Simulation summary

DFT-PBEsol predicts that HfSi3O8 (space group Immm) has an average electron effective mass of 0.81 m_0.

SevenNet-l3i5 (machine-learned potential) gives the (010) surface plane of TiNbSi$_2$ (space group Immm) (9.1-Å-thick slab) a surface energy σ of 1.2 J/m2.

DFT-PBE gives SnSi3C4 (space group P-43m) a Vickers hardness (empirical model) of 22.17 GPa, a polycrystalline longitudinal elastic wave velocity v$_l$ of 9.294 km s⁻¹, a speed of sound (shear waves, polycrystal) of 5.762 km s⁻¹ and a Θ$_D$ (elastic) of 831.2 K.

rev-vdW-DF2 gives chalcopyrite-type ZnSnP$_2$ (remark: doubtful: it includes the strain energy of another functional's geometry) an enthalpy of formation of -0.2 eV atom⁻¹. In experiments on it, the formation enthalpy is -86.6 kJ/mol.